Calculated properties

interstitial O in amorphous InGaZnO4 (cooled at 270 K/ps), at a site where it rests at charge 0 as a peroxide ion, with O bonded to Zn at 1.94 Å, Zn at 1.98 Å, and O bonded to Zn at 1.93 Å, In at 2.15 Å; DFT (r2SCAN) (remark: a learned potential made the glass; not checked against measurements, and a related check on crystals missed; the RPA puts such levels lower in energy; one site in one model; includes a lasting rearrangement of the glass); charge-state transition level (0/2−) under the CBM 0.74 eV
O-vacancy defect in an a-Ga-Zn-O film composition of Ga:Zn = 1:1 (atomic), O site coordinated to 3 Ga, mean of 3 sites; hybrid DFT (HSE06) (remark: a learned potential made the glass; not checked against measurements; the RPA puts such levels lower in energy); charge-state transition level (2+/0) under the CBM 0.19 eV; +2/0 defect level depth below the conduction band edge (positive = below E_C), after any hop to a lower-energy site in each charge state 0.07 eV
trigonal Te, substitutional P; HSE06 + a hydrogenic model with r²SCAN's band mass (remark: an unsure finite-size correction; spin-orbit coupling matters here, and is left out; this method missed its lab check); charge-state transition level (0/−) under the CBM 0.61 eV
rhombohedral LiNbO3 (R3c), W interstitial; r²SCAN with HSE06 band edges (remark: a lower state may be missing; spin-orbit coupling matters here, and is left out; less sure for a partly filled d or f shell; the host's gap is unsure; the guest may have taken a host atom's site); charge-state transition level (2+/0) under the CBM 1.11 eV
fluorine-on-oxygen substitutional defect in amorphous indium-gallium-zinc oxide (In:Ga:Zn molar ratio of 3:2:1), site average; DD-PBE0 (remark: a learned potential made the glass; not checked against measurements; some of its traps are shallow in r2SCAN, and may ionise in a larger cell); charge-state transition level (+/−) under the CBM -0.52 eV
interstitial O in amorphous In-Ga-Zn oxide (In:Ga:Zn = 4:1:1), at a site where it rests at charge 0 as a peroxide ion, with O bonded to Ga at 2.00 Å, In at 2.26 Å, Zn at 2.30 Å, and O bonded to Zn at 1.99 Å, Ga at 2.03 Å, In at 2.28 Å; DD-PBE0 (remark: a learned potential made the glass; not checked against measurements, and a related check on crystals missed; a single hole may be bound too weakly; one site in one model; includes a lasting rearrangement of the glass); charge-state transition level (0/−) under the CBM 1.46 eV; charge-state transition level (−/2−) under the CBM 1.29 eV; charge-state transition level (0/−) referenced to the VBM 1.66 eV; charge-state transition level (−/2−) referenced to the VBM 1.83 eV
O-vacancy defect in an a-In-Sn-O film composition of In:Sn = 5:1 (atomic), site-averaged (4 sites), O site coordinated by 3 In + 1 Sn; hybrid DFT (HSE06) (remark: a learned potential made the glass; not checked against measurements; the RPA puts such levels lower in energy; some of its traps are shallow in r2SCAN, and may ionise in a larger cell; leaves out sites that trap nothing; at some sites another trap is over 1 eV lower); +2/0 transition level below the conduction band, with both charges kept at one site -1.08 eV
an interstitial O2 molecule in amorphous In-Ga oxide (In:Ga = 2:1), at a site beside a void where it rests at charge 0 as a triplet O2 molecule, with O bonded to In at 2.33 Å, In at 2.52 Å, and O bonded to In at 2.64 Å, In at 2.65 Å; HISS (remark: a learned potential made the glass; not checked against measurements, and a related check on crystals missed; one site in one model); charge-state transition level (−/2−) under the CBM 1.50 eV